Computed values

At the GW (G0W0@HSE06) level, the indium gallium aluminum nitride InGaAl2N4 in C2/m, #12 (at 5 GPa) shows a computed direct gap Eg,dir of 3.935 eV.

At the optB88-vdW level, the magnesium tantalum niobium nitride Mg4TaNbN6 in Cm, #8 (+2.4% biaxial strain in the (100) plane) shows a computed direct gap Eg,dir of 2.941 eV.